Relaxed structures from a DFT study of these cases:
- an O vacancy with added F near the interface of orthorhombic HfO2(100) on amorphous SiO2
- an O vacancy near the interface of orthorhombic HfO2(100) on amorphous SiO2

They can include metastable forms and reference structures, such as a clean host or a free molecule. Learned potentials proposed many of the starting structures, and made any amorphous part.

A periodic cell (FHf50O173Si37, charge +2, net moment 1 μB), relaxed in r2SCAN:
261
Lattice="11.2608 0 0 0.0512 11.2991 0 0 0 25.829" pbc="T T T"
O 2.811 6.011 0.048
O 11.133 10.237 0.027
O 6.707 1.101 0.125
O 4.697 7.788 0.211
O 9.264 1.924 0.298
O 0.32 6.758 0.288
O 7.131 8.831 0.291
O 2.43 10.859 0.343
O 4.84 4.208 0.433
Hf 9.05 4.128 0.939
Hf 1.042 4.943 0.943
Hf 2.405 1.854 0.954
Hf 4.573 5.974 1.225
Hf 11.259 8.575 1.163
Hf 6.824 10.736 1.248
Hf 5.864 2.829 1.332
Hf 3.626 9.516 1.345
Hf 10.429 0.624 1.422
Hf 8.181 7.403 1.386
O 8.763 10.702 1.726
O 4.23 1.595 1.795
O 10.847 3.703 1.846
O 6.498 6.233 1.845
O 1.926 8.426 1.755
O 7.664 3.344 2.403
O 2.009 3.413 2.435
O 0.961 1.097 2.455
O 9.896 7.917 2.532
O 5.365 10.102 2.46
O 3.213 5.594 2.598
O 8.825 5.619 2.565
O 6.489 1.05 2.706
O 4.165 7.927 2.717
O 11.013 10.197 2.659
O 0.716 6.148 2.917
O 7.496 8.624 3.016
O 3.046 10.696 3.025
O 9.774 1.623 3.111
O 5.295 3.964 3.057
Hf 0.264 2.859 3.611
Hf 7.015 5.112 3.625
Hf 2.405 7.303 3.599
Hf 4.665 0.584 3.654
Hf 9.245 9.673 3.695
Hf 7.941 1.836 4.002
Hf 3.425 4.083 3.987
Hf 10.253 6.303 3.997
Hf 5.667 8.565 4.009
Hf 1.248 10.87 3.986
O 3.476 1.986 4.458
O 10.296 4.239 4.503
O 5.811 6.507 4.492
O 1.261 8.768 4.46
O 8.063 11.07 4.515
O 0.503 1.309 5.022
O 7.275 3.579 5.042
O 9.535 8.096 5.037
O 5.045 10.341 5.032
O 2.746 5.826 5.072
O 1.668 3.561 5.205
O 8.434 5.827 5.2
O 10.691 10.358 5.235
O 6.129 1.318 5.273
O 3.944 8.066 5.284
O 4.645 4.261 5.722
O 0.179 6.53 5.706
O 6.928 8.812 5.712
O 2.454 11.061 5.715
O 9.12 2.033 5.755
Hf 0.077 8.616 6.244
Hf 2.299 1.82 6.264
Hf 9.07 4.092 6.271
Hf 4.557 6.333 6.274
Hf 6.827 10.88 6.274
Hf 10.322 0.64 6.596
Hf 5.844 2.892 6.636
Hf 1.357 5.132 6.635
Hf 8.091 7.412 6.586
Hf 3.642 9.659 6.61
O 6.397 6.223 7.123
O 1.91 8.521 7.117
O 8.645 10.79 7.149
O 4.112 1.76 7.19
O 10.897 3.972 7.154
O 0.833 1.146 7.585
O 9.871 7.947 7.617
O 5.401 10.212 7.643
O 7.618 3.444 7.696
O 3.141 5.651 7.657
O 8.758 5.676 7.824
O 11.006 10.188 7.803
O 6.507 1.164 7.915
O 1.99 3.383 7.895
O 4.257 7.959 7.873
O 0.766 6.252 8.347
O 9.741 1.745 8.411
O 5.266 3.942 8.418
O 7.501 8.521 8.351
O 3.064 10.785 8.377
Hf 4.727 0.639 8.936
Hf 0.186 2.866 8.902
Hf 6.937 5.216 8.898
Hf 2.488 7.43 8.85
Hf 9.189 9.719 8.859
Hf 1.218 10.817 9.147
Hf 10.163 6.434 9.159
Hf 7.899 1.921 9.31
Hf 3.457 3.985 9.291
Hf 5.681 8.663 9.293
O 5.658 6.561 9.709
O 1.212 8.759 9.655
O 10.362 4.365 9.848
O 8.212 11.216 9.924
O 3.509 1.931 9.993
O 0.625 1.248 10.118
O 2.73 5.793 10.191
O 9.552 8.157 10.216
O 5.128 10.426 10.227
O 10.648 10.382 10.337
O 7.29 3.708 10.377
O 8.395 5.95 10.382
O 1.626 3.511 10.544
O 6.157 1.452 10.563
O 3.851 8.146 10.571
O 11.269 6.582 11.011
O 6.946 8.9 10.977
O 9.126 2.215 11.122
O 4.604 4.275 11.052
O 2.236 10.834 11.143
Hf 4.434 6.354 11.449
Hf 0.099 8.689 11.421
Hf 9.038 4.261 11.477
Hf 2.153 1.57 11.55
Hf 1.244 5.201 11.568
Hf 6.691 10.915 11.634
Hf 9.939 0.434 11.672
Hf 8.185 7.527 11.842
Hf 5.945 3.02 12.048
O 6.355 6.279 12.152
O 1.751 8.251 12.323
Hf 3.3 9.466 12.303
O 10.899 4.044 12.472
O 8.428 11.026 12.544
F 0.313 1.428 12.576
O 2.73 5.866 12.788
O 9.846 8.184 12.856
O 10.945 10.326 12.928
O 3.456 1.003 12.975
O 8.79 5.769 12.97
O 5.148 10.318 13.046
O 6.077 1.226 13.065
O 7.527 3.739 13.178
O 4.568 7.574 13.225
O 1.949 3.318 13.292
O 4.633 3.387 13.526
Si 6.081 7.111 13.594
O 7.249 8.179 13.556
Si 4.79 0.478 13.76
Si 0.425 3.79 13.859
Si 10.276 9.287 13.999
Si 7.845 5.078 14.13
O 2.731 9.788 14.2
O 0.757 5.347 14.281
Si 3.291 3.453 14.356
Si 2.292 6 14.395
O 6.497 5.889 14.617
O 11.036 2.706 14.786
O 0.275 8.693 14.799
O 3.174 4.876 15.121
O 9.141 9.615 15.095
O 2.402 7.352 15.198
Si 1.841 8.883 15.179
O 4.785 0.641 15.385
O 8.766 4.928 15.444
O 2.907 2.333 15.456
O 0.387 0.286 15.935
Si 11.06 1.772 16.117
Si 4.134 1.79 16.367
O 9.464 7.345 16.387
O 9.504 1.607 16.51
O 5.087 3.112 16.512
Si 9.154 8.937 16.587
Si 9.406 5.763 16.702
O 1.766 9.485 16.695
O 10.818 5.025 17.022
Si 0.544 10.456 17.129
O 0.612 2.635 17.216
O 7.514 3.095 17.297
O 7.732 9.143 17.375
O 10.39 9.666 17.365
Si 6.048 3.578 17.73
Si 8.713 2.169 17.802
O 3.691 1.379 17.874
Si 11.109 3.793 18.055
O 6.083 5.157 18.113
O 8.626 5.56 18.081
O 0.865 11.264 18.494
O 8.102 0.924 18.609
O 9.771 3.073 18.65
Si 7.049 8.912 18.854
O 5.574 2.753 19.036
Si 7.324 5.809 18.972
O 5.438 9.071 19.144
O 0.791 4.29 19.237
Si 4.265 1.857 19.339
O 7.289 7.379 19.255
O 1.324 6.89 19.642
Si 8.426 0.084 19.945
O 7.779 9.935 19.872
Si 0.33 10.912 19.98
O 4.722 0.553 20.148
O 10.046 11.234 20.127
O 0.542 9.335 20.162
Si 1.159 5.415 20.297
O 3.309 2.681 20.378
O 7.467 5.065 20.393
O 3.085 8.738 20.426
Si 1.571 8.193 20.58
Si 4.695 8.804 20.577
O 2.565 5.084 20.999
O 1.037 0.48 21.097
O 7.917 0.937 21.195
O 5.062 4.434 21.183
O 5.21 7.443 21.298
Si 3.571 3.918 21.426
O 0.036 5.503 21.476
Si 4.703 0.183 21.727
Si 6.577 4.646 21.668
O 5.092 9.914 21.695
O 1.147 7.79 22.112
O 7.187 3.287 22.263
O 3.278 0.421 22.393
Si 7.225 1.691 22.402
Si 1.706 0.67 22.533
O 5.745 1.072 22.581
Si 0.378 6.476 22.723
O 6.522 5.804 22.815
Si 5.452 7.017 22.835
O 3.44 3.643 23.032
O 1.417 2.142 23.152
O 4.039 6.581 23.509
O 10.334 6.72 23.632
O 1.219 10.886 23.635
O 8.113 1.43 23.744
O 1.522 5.829 23.682
O 6.029 8.231 23.765
Si 2.545 2.841 24.12
Si 2.704 6.663 24.399
O 2.275 8.232 24.779
O 3.338 1.737 24.98
Si 7.907 1.942 25.233
Si 10.118 6.433 25.227
Si 1.12 11.072 25.218
Si 5.743 8.738 25.252
O 1.889 3.567 25.494
O 10.608 4.773 25.495
O 7.399 3.439 25.6
O 5.143 10.189 25.682
O 0.594 1.241 25.763
O 8.576 5.9 25.793
O 9.629 7.992 25.816

A periodic cell (FHf50O173Si37, charge +3), relaxed in r2SCAN:
261
Lattice="11.2608 0 0 0.0512 11.2991 0 0 0 25.829" pbc="T T T"
O 11.141 10.253 0.025
O 6.689 1.1 0.131
O 2.84 6.031 0.162
O 4.907 7.672 0.215
O 9.253 1.921 0.313
O 0.302 6.765 0.326
O 7.213 8.856 0.28
O 4.829 4.142 0.433
O 2.428 10.929 0.386
Hf 2.407 1.85 0.917
Hf 9.061 4.123 0.93
Hf 1.065 4.951 0.886
Hf 3.523 9.295 1.042
Hf 4.601 5.893 1.247
Hf 11.236 8.593 1.155
Hf 6.79 10.71 1.228
Hf 5.878 2.799 1.338
Hf 10.424 0.623 1.414
Hf 8.185 7.396 1.392
O 4.22 1.602 1.788
O 10.854 3.711 1.839
O 8.743 10.707 1.754
O 6.533 6.193 1.872
O 1.832 8.438 1.894
O 7.671 3.34 2.416
O 2.022 3.418 2.426
O 5.331 10.082 2.413
O 0.941 1.112 2.451
O 9.888 7.92 2.542
O 8.85 5.605 2.584
O 6.475 1.036 2.713
O 3.254 5.598 2.671
O 4.144 7.92 2.651
O 10.998 10.203 2.67
O 0.727 6.125 2.966
O 7.477 8.614 3.027
O 3.018 10.695 3.046
O 9.769 1.628 3.123
O 5.299 3.969 3.063
Hf 4.599 0.531 3.576
Hf 0.267 2.859 3.578
Hf 7.019 5.111 3.615
Hf 2.402 7.315 3.579
Hf 9.225 9.679 3.676
Hf 5.62 8.578 3.947
Hf 7.924 1.829 3.983
Hf 3.42 4.074 3.983
Hf 10.265 6.299 3.986
Hf 1.26 10.856 3.956
O 3.477 1.969 4.478
O 10.302 4.236 4.527
O 5.798 6.512 4.495
O 1.254 8.765 4.523
O 8.054 11.068 4.533
O 0.511 1.307 5.03
O 9.527 8.097 5.044
O 5.035 10.341 5.042
O 7.279 3.575 5.054
O 2.734 5.825 5.109
O 1.66 3.563 5.211
O 8.422 5.828 5.216
O 10.658 10.361 5.248
O 6.133 1.321 5.293
O 3.923 8.073 5.277
O 4.646 4.261 5.739
O 6.902 8.811 5.721
O 9.121 2.038 5.768
O 0.152 6.531 5.753
O 2.437 11.054 5.75
Hf 2.305 1.815 6.229
Hf 9.079 4.095 6.247
Hf 4.556 6.331 6.237
Hf 0.063 8.624 6.223
Hf 6.814 10.877 6.239
Hf 10.324 0.645 6.56
Hf 5.866 2.893 6.607
Hf 1.363 5.139 6.613
Hf 8.079 7.416 6.551
Hf 3.639 9.662 6.6
O 6.388 6.234 7.144
O 4.11 1.778 7.227
O 10.886 3.992 7.199
O 1.887 8.552 7.174
O 8.628 10.812 7.154
O 0.827 1.165 7.607
O 9.841 7.974 7.631
O 7.628 3.457 7.705
O 3.14 5.663 7.667
O 5.405 10.222 7.704
O 8.769 5.687 7.85
O 10.992 10.193 7.825
O 6.503 1.185 7.915
O 2.002 3.391 7.879
O 4.247 7.973 7.9
O 9.744 1.761 8.433
O 5.297 3.961 8.435
O 0.765 6.282 8.385
O 7.483 8.516 8.383
O 3.061 10.806 8.382
Hf 2.466 7.441 8.833
Hf 9.154 9.746 8.828
Hf 4.724 0.657 8.898
Hf 0.201 2.878 8.87
Hf 6.94 5.236 8.883
Hf 1.204 10.871 9.106
Hf 3.479 4.007 9.238
Hf 10.147 6.505 9.15
Hf 7.898 1.934 9.268
Hf 5.678 8.651 9.289
O 5.668 6.594 9.757
O 1.274 8.812 9.786
O 8.12 11.196 9.896
O 3.552 1.94 9.997
O 10.55 4.475 9.978
O 0.587 1.279 10.163
O 2.763 5.791 10.171
O 9.54 8.214 10.232
O 7.332 3.717 10.378
O 8.437 5.951 10.391
O 4.978 10.44 10.37
O 10.614 10.432 10.359
O 1.675 3.469 10.474
O 6.177 1.462 10.559
O 3.842 8.156 10.638
O 0.073 6.766 11.032
O 6.897 8.923 11.016
O 2.212 10.935 11.033
O 9.184 2.237 11.111
O 4.599 4.266 11.086
Hf 1.122 5.175 11.36
Hf 11.278 8.794 11.41
Hf 2.186 1.645 11.508
Hf 9.062 4.274 11.498
Hf 4.402 6.312 11.496
Hf 6.803 10.948 11.615
Hf 10.045 0.522 11.718
Hf 8.097 7.494 11.844
Hf 3.593 9.792 11.912
Hf 6 3.013 12.01
O 6.357 6.155 12.164
O 10.959 4.13 12.535
O 8.509 11.075 12.543
F 0.402 1.406 12.641
O 1.929 8.646 12.593
O 2.423 5.962 12.714
O 9.731 8.242 12.795
O 3.486 0.738 12.869
O 6.141 1.18 13.033
O 8.817 5.751 12.981
O 10.951 10.3 12.98
O 5.214 10.251 13.125
O 7.622 3.671 13.175
O 1.984 3.28 13.278
O 4.542 7.27 13.362
O 4.624 3.142 13.464
O 7.191 8.045 13.592
Si 4.856 0.469 13.75
Si 6.082 6.908 13.659
O 2.277 9.538 13.738
Si 0.477 3.774 13.911
Si 10.153 9.271 13.989
Si 7.95 4.99 14.164
Si 3.33 3.424 14.32
Si 2.283 5.944 14.368
O 0.839 5.19 14.608
O 10.983 2.674 14.74
O 6.567 5.711 14.663
O 0.104 8.475 14.733
O 3.396 4.923 14.905
Si 1.634 8.716 15.104
O 9.07 9.618 15.113
O 2.372 7.307 15.186
O 4.753 0.663 15.358
O 2.888 2.37 15.458
O 8.908 4.894 15.45
O 0.344 0.342 15.883
Si 10.992 1.815 16.117
Si 4.117 1.814 16.371
O 9.437 7.348 16.415
O 1.767 9.578 16.441
O 9.449 1.613 16.523
O 5.057 3.139 16.5
Si 9.14 8.938 16.617
Si 9.423 5.767 16.752
Si 0.555 10.512 17.052
O 0.547 2.675 17.213
O 10.832 5.095 17.176
O 7.476 3.128 17.267
O 10.445 9.661 17.289
O 7.749 9.167 17.43
Si 6.015 3.601 17.735
Si 8.651 2.188 17.811
O 3.675 1.364 17.856
Si 11.075 3.798 18.137
O 8.549 5.545 18.06
O 6.03 5.169 18.157
O 0.966 11.26 18.414
O 8.006 0.96 18.62
O 9.712 3.075 18.666
Si 7.049 8.916 18.909
O 5.556 2.728 19.008
Si 7.29 5.812 19.005
O 5.435 9.041 19.169
Si 4.255 1.831 19.332
O 7.313 7.383 19.292
O 0.731 4.212 19.369
O 1.245 6.834 19.649
Si 8.44 0.105 19.922
O 7.773 9.961 19.908
Si 0.358 10.9 19.888
O 10.075 11.262 19.906
O 0.529 9.315 19.979
O 4.722 0.519 20.118
O 3.29 2.653 20.357
O 7.466 5.06 20.415
Si 1.171 5.38 20.369
O 3.05 8.678 20.366
Si 1.515 8.181 20.518
Si 4.653 8.75 20.585
O 2.649 5.104 20.926
O 1.028 0.403 21.073
O 8.06 0.94 21.226
O 5.096 4.331 21.167
O 5.169 7.397 21.318
Si 3.583 3.896 21.399
O 0.175 5.47 21.648
Si 4.702 0.155 21.702
Si 6.583 4.608 21.69
O 5.024 9.875 21.695
O 1.029 7.913 22.047
O 7.228 3.26 22.275
O 3.284 0.459 22.358
Si 7.272 1.662 22.399
Si 1.704 0.654 22.506
O 5.797 1.018 22.516
O 6.47 5.752 22.837
Si 0.417 6.598 22.789
Si 5.443 7.005 22.867
O 3.399 3.664 23.001
O 1.397 2.132 23.103
O 4.058 6.698 23.637
O 10.318 6.759 23.644
O 1.238 10.888 23.631
O 6.159 8.209 23.721
O 8.116 1.394 23.766
O 1.57 6.208 23.846
Si 2.517 2.841 24.077
Si 2.783 6.957 24.624
O 3.313 1.74 24.94
O 2.604 8.485 25.147
Si 7.899 1.933 25.24
Si 10.113 6.441 25.228
Si 5.854 8.691 25.208
Si 1.134 11.083 25.211
O 1.867 3.578 25.442
O 10.609 4.78 25.475
O 7.401 3.433 25.607
O 5.181 10.117 25.604
O 0.58 1.252 25.749
O 8.576 5.899 25.806
O 9.62 7.994 25.822

A periodic cell (FHf50O173Si37, net moment 1 μB), relaxed in r2SCAN:
261
Lattice="11.2608 0 0 0.0512 11.2991 0 0 0 25.829" pbc="T T T"
O 9.646 7.986 0.007
O 11.162 10.233 0.028
O 6.706 1.086 0.136
O 2.875 6.021 0.17
O 4.938 7.645 0.216
O 9.272 1.917 0.308
O 0.343 6.773 0.326
O 7.239 8.85 0.265
O 4.854 4.144 0.42
O 2.449 10.922 0.386
Hf 2.406 1.847 0.947
Hf 9.078 4.124 0.954
Hf 1.092 4.966 0.96
Hf 3.549 9.298 1.084
Hf 11.255 8.587 1.185
Hf 6.808 10.696 1.249
Hf 4.622 5.877 1.289
Hf 10.429 0.619 1.436
Hf 5.878 2.797 1.353
Hf 8.199 7.388 1.401
O 8.76 10.709 1.744
O 4.226 1.596 1.782
O 10.87 3.69 1.845
O 6.561 6.184 1.869
O 1.858 8.421 1.885
O 7.677 3.321 2.416
O 2.022 3.396 2.434
O 5.322 10.054 2.392
O 0.955 1.094 2.455
O 8.866 5.589 2.569
O 4.159 7.879 2.641
O 9.898 7.905 2.55
O 6.471 1.016 2.713
O 3.22 5.568 2.66
O 11.002 10.195 2.669
O 0.727 6.105 2.943
O 5.295 3.99 3.033
O 7.486 8.627 2.994
O 3.022 10.67 3.025
O 9.775 1.617 3.122
Hf 4.603 0.514 3.6
Hf 0.27 2.842 3.613
Hf 7.04 5.095 3.638
Hf 2.425 7.299 3.61
Hf 9.247 9.662 3.708
Hf 7.924 1.809 4.01
Hf 3.421 4.059 4.013
Hf 10.271 6.281 4.009
Hf 5.639 8.558 3.958
Hf 1.266 10.84 3.977
O 3.48 1.957 4.458
O 10.302 4.215 4.519
O 5.805 6.493 4.474
O 1.246 8.749 4.489
O 8.062 11.05 4.52
O 0.508 1.291 5.036
O 7.272 3.553 5.041
O 9.532 8.075 5.04
O 5.046 10.315 5.012
O 2.736 5.806 5.111
O 1.672 3.536 5.216
O 8.433 5.804 5.19
O 3.927 8.047 5.234
O 10.671 10.344 5.245
O 6.14 1.291 5.28
O 4.652 4.246 5.717
O 0.168 6.504 5.719
O 6.919 8.785 5.684
O 2.449 11.04 5.721
O 9.116 2.009 5.764
Hf 0.079 8.602 6.246
Hf 2.295 1.791 6.27
Hf 9.072 4.07 6.278
Hf 4.564 6.32 6.265
Hf 6.828 10.86 6.263
Hf 10.328 0.634 6.615
Hf 5.827 2.857 6.636
Hf 1.356 5.114 6.647
Hf 8.082 7.39 6.577
Hf 3.637 9.637 6.598
O 6.407 6.194 7.11
O 1.918 8.504 7.106
O 4.111 1.707 7.175
O 10.896 3.94 7.172
O 8.646 10.778 7.156
O 0.849 1.122 7.624
O 9.862 7.938 7.619
O 5.402 10.186 7.633
O 7.582 3.427 7.676
O 3.152 5.624 7.671
O 8.786 5.645 7.798
O 4.265 7.929 7.83
O 11.021 10.166 7.79
O 6.521 1.138 7.91
O 1.979 3.368 7.92
O 0.767 6.267 8.315
O 7.499 8.514 8.329
O 9.757 1.725 8.432
O 5.231 3.906 8.411
O 3.068 10.75 8.365
Hf 2.495 7.406 8.848
Hf 9.204 9.688 8.83
Hf 4.766 0.601 8.907
Hf 0.179 2.868 8.942
Hf 6.959 5.151 8.889
Hf 1.225 10.81 9.148
Hf 10.179 6.413 9.162
Hf 7.891 1.985 9.347
Hf 3.425 4.034 9.304
Hf 5.682 8.613 9.273
O 1.231 8.751 9.645
O 5.651 6.523 9.668
O 3.531 1.905 9.937
O 10.491 4.421 9.897
O 8.289 11.204 9.996
O 0.603 1.233 10.198
O 2.681 5.804 10.203
O 9.54 8.146 10.212
O 5.103 10.382 10.223
O 8.371 5.948 10.328
O 10.674 10.33 10.296
O 7.072 3.712 10.493
O 3.846 8.13 10.521
O 6.13 1.398 10.576
O 1.655 3.489 10.617
O 6.934 8.882 10.95
O 11.274 6.622 10.995
O 4.534 4.245 11.069
O 2.277 10.826 11.107
O 9.07 2.176 11.168
Hf 2.268 1.575 11.429
Hf 8.948 4.212 11.381
Hf 4.422 6.334 11.416
Hf 0.123 8.664 11.406
Hf 9.757 0.328 11.564
Hf 6.637 10.889 11.63
Hf 1.161 5.226 11.732
Hf 8.202 7.515 11.818
Hf 5.87 3.029 12.107
O 6.338 6.297 12.13
O 1.783 8.243 12.318
Hf 3.345 9.44 12.261
O 10.779 3.907 12.444
O 8.355 10.941 12.591
F 0.208 1.504 12.73
O 2.911 5.785 12.757
O 9.851 8.215 12.847
O 3.482 1.032 12.939
O 8.751 5.777 12.914
O 10.913 10.388 12.883
O 6.083 1.234 13.104
O 5.142 10.335 13.059
O 7.452 3.753 13.22
O 4.58 7.669 13.152
O 1.878 3.191 13.255
Si 0.269 2.992 13.482
Si 6.072 7.161 13.546
O 7.256 8.212 13.52
O 4.527 3.43 13.604
O 0.717 5.711 13.716
Si 4.78 0.497 13.764
Si 10.275 9.334 13.968
Si 7.818 5.114 14.093
O 2.742 9.849 14.148
Si 2.19 6.072 14.246
Si 3.148 3.479 14.383
O 6.479 5.953 14.594
O 0.294 8.785 14.772
O 10.961 2.672 14.893
O 2.814 4.861 15.132
O 2.448 7.393 15.108
Si 1.874 8.912 15.115
O 9.16 9.646 15.101
O 4.751 0.665 15.391
O 8.732 4.97 15.419
O 2.826 2.321 15.474
O 0.396 0.297 15.965
Si 11.022 1.747 16.228
Si 4.083 1.814 16.355
O 9.497 7.364 16.371
O 5.008 3.159 16.502
O 9.475 1.533 16.633
Si 9.192 8.951 16.581
Si 9.398 5.779 16.663
O 1.822 9.487 16.653
O 10.793 5.029 17.028
Si 0.601 10.435 17.119
O 7.461 3.106 17.244
O 0.547 2.631 17.325
O 7.771 9.147 17.391
O 10.441 9.657 17.364
Si 6.002 3.609 17.696
Si 8.634 2.197 17.842
O 3.676 1.381 17.868
O 8.595 5.595 18.038
Si 11.04 3.831 18.105
O 6.058 5.184 18.096
O 0.964 11.249 18.475
O 7.954 1.014 18.693
O 9.673 3.134 18.674
Si 7.066 8.918 18.862
O 5.545 2.785 19.008
Si 7.309 5.82 18.951
O 5.454 9.077 19.159
Si 4.257 1.865 19.324
O 0.669 4.337 19.324
O 7.288 7.385 19.273
O 1.277 6.914 19.677
O 10.004 0.023 19.936
Si 8.419 0.107 19.943
O 7.807 9.941 19.873
Si 0.337 10.944 19.935
O 4.75 0.571 20.13
O 0.5 9.364 20.112
O 3.286 2.67 20.365
O 7.459 5.056 20.362
Si 1.167 5.446 20.356
O 3.067 8.765 20.387
Si 1.541 8.244 20.57
Si 4.679 8.803 20.582
O 2.636 5.111 20.904
O 0.983 0.481 21.111
O 5.082 4.36 21.175
O 8 0.861 21.283
O 5.167 7.44 21.316
Si 3.57 3.913 21.406
Si 6.587 4.623 21.649
O 0.184 5.521 21.645
Si 4.701 0.198 21.71
O 5.073 9.925 21.689
O 1.102 7.927 22.102
O 7.24 3.269 22.219
O 3.264 0.457 22.337
Si 7.25 1.678 22.418
Si 1.693 0.686 22.533
O 5.753 1.086 22.555
O 6.505 5.779 22.786
Si 0.462 6.61 22.82
Si 5.458 7.02 22.859
O 3.387 3.682 23.007
O 1.398 2.161 23.133
O 4.086 6.675 23.627
O 1.24 10.903 23.642
O 10.359 6.766 23.664
O 6.168 8.216 23.718
O 8.109 1.43 23.771
O 1.616 6.183 23.852
Si 2.524 2.862 24.114
Si 2.823 6.948 24.642
O 3.32 1.742 24.943
O 2.651 8.479 25.134
Si 5.867 8.68 25.22
Si 1.149 11.076 25.231
Si 7.907 1.935 25.264
Si 10.147 6.437 25.253
O 1.885 3.585 25.479
O 10.641 4.787 25.507
O 7.412 3.434 25.616
O 5.195 10.106 25.603
O 0.59 1.244 25.756
O 8.599 5.893 25.796
